First-principles data

At the HSE level, a neutral vacancy on the As sublattice in tetragonal In3AsSb2 (space group No. 119) (30-atom simulation cell) shows a largest atomic spin magnetic moment of 0.038 μB.

At the GGA-PBEsol level, the hexagonal La3Y (0001) surface (space group No. 194) (d_slab = 12.0 Å) (remark: doubtful: it includes the strain energy of another functional's geometry) shows a surface energy per unit area of 0.87 J m-2.

According to GGA-PBE, Si substituting for As (site 3 of 3) in a sheet of Ge2AsP (11.1% Si) (remark: doubtful) has an electron affinity of 4.97 eV.

At the GGA-PBE level, a (100) slab of lautite (CuAsS) (d_slab = 5.7 Å) shows a surface energy per unit area of 0.33 J m-2.

According to PW91, the monoclinic ZnWO4 (001) surface (space group No. 13) (d_slab = 5.0 Å) has an ionisation energy of 7.68 eV.

According to GGA-PBEsol, a neutral Ti-on-Nb antisite in cubic TiNbCo4 (space group No. 216) (24-atom simulation cell) (remark: doubtful) has a total spin moment per cell of 6.025 μB.

At the GGA-PBEsol level, Rb3TlGa4Se4Te4 (space group C222) shows a V/N of 29.6 A^3/atom.

According to GGA-PBEsol, Mo incorporated on the W sublattice in a sheet of WTe2 (1 out of 12) has an electron affinity of 3.59 eV.

At the WC level, the gamma-TiAl (110) surface (space group No. 123) (d_slab = 14.0 Å) (remark: doubtful: it includes the strain energy of another functional's geometry) shows a surface energy per unit area of 1.81 J m-2.

At the RPBE level, the B20-type MnGe (001) surface (d_slab = 6.9 Å) (remark: doubtful: it includes the strain energy of another functional's geometry) shows a surface energy per unit area of 0.89 J m-2.

At the r2SCAN+rVV10 level, Sb incorporated on the Se sublattice (site 3 of 3) in trigonal ordered SnSe1.75S0.25 (space group No. 156) (1 out of 21) shows a total spin moment per cell of 1 μB and a largest atomic spin magnetic moment of 0.202 μB.

According to PET-OMat-S (machine-learned potential), trigonal InGaAlSb3 (space group No. 156) has a polycrystalline shear modulus in the Voigt-Reuss-Hill approximation of 22.53 GPa, a VRH-averaged elastic modulus E of 57.40 GPa, a c11 of 75.15 GPa, a c12 of 27.26 GPa, a c13 of 22.80 GPa and a c33 of 84.81 GPa.